| Compound | System | Method | Remark | Quadrupole coupling C_Q of ¹⁷O [MHz] |
|---|---|---|---|---|
| amorphous indium-zinc oxide (1:1 In:Zn) | O atom (bonded to 3 In and 1 Zn; 2.75 Å from the defect) at interstitial H (charge +1; as a hydroxyl; nearest metals In at 2.6 Å, In at 2.7 Å, In at 2.8 Å, Zn at 3.0 Å and In at 3.1 Å) | HSE06 on r2SCAN geometries | such values missed their lab check; a learned potential made the glass | -3.45 |